formula, space group, case, method, result, observed
trigonal BaGa₂Ge₂La, P3̄m1, -, DFT (PBEsol), bulk resistivity at room temperature 74.4 μΩ·cm, -
Sn5GeSi4, Imm2, -, hybrid DFT (HSE06), average electron effective mass 0.14 mₑ, -
zircon-type LuO₄V, I4₁/amd, +0.8% biaxial strain in the (001) plane, hybrid DFT (HSE06), unit cell dimension a 7.092 angstrom; lattice parameter c 6.183 angstrom; theoretical density 6.192 g/cc; ⟨d_NN⟩ 1.794 angstrom; shortest Lu–X distance (X in the first shell) 2.286 angstrom; longest Lu bond length in the first coordination shell 2.400 angstrom, "LuO4V (zircon-type, I41/amd): density 6.266 g/cm³ (single crystal, 296 K, X-ray density, single-crystal X-ray diffraction); unstrained LuO4V (ZrSiO4 type, I41/amd): a = 7, c = 6.21 Å"
hexagonal InO₃PSr₃, P6₃/mmc, -, r²SCAN+D4, calculated energy band gap 0.41 eV, -